Within r2SCAN, CaINZn in Pmma is found to have an E_f of -1.0 eV per atom.

Within r2SCAN, rhombohedral perovskite cesium germanium tribromide is found to have an E_f of -1.2 eV per atom.

Within r²SCAN+rVV10, InGaS2 in I4/mcm is found to have an E_f of -0.5 eV per atom.

LaSbTe in Pnma was studied in r²SCAN+D4, where its E_f equals -1.5 eV per atom.

K2HfAs6O12 in P21/c was studied in r2SCAN, where its E_f equals -1.8 eV per atom.

Within r2SCAN, BO4V in I41/amd is found to have an E_f of -2.3 eV per atom.

When ZnSiP2 (I-42d) is measured, the formation enthalpy is -123.9 kJ/mol. Within HSE06+D3, chalcopyrite zinc silicon phosphide is found to have an E_f of -0.4 eV per atom.

Within r2SCAN, InZrS2 in P63/mmc is found to have an E_f of -1.3 eV per atom.

Al6Ge4Mg6S19 in Pm was studied in r²SCAN+rVV10, where its E_f equals -1.2 eV per atom.

Within r2SCAN, B6Co6EuNi6 in R-3m is found to have an E_f of -0.3 eV per atom.

BaCd2P2 in P-3m1 was studied in r²SCAN+rVV10, where its E_f equals -0.8 eV per atom.

Al8Cu4Y in I4/mmm was studied in r2SCAN, where its E_f equals -0.3 eV per atom.